Calculated properties

Pt(MeCp)Me3 adsorbed on hydroxylated wurtzite ZnO(0001), with 5.6 bridging OH per nm², non-dissociative adsorption, θ = 0.92 nm⁻² | r²SCAN+rVV10 (remark: not checked against measurements; partly dissociated, with a bond stretched by over 18%; the slab has an unscreened polarization field; a bond of the surface opens) | Ead (negative values indicate attraction to the surface) -1.52 eV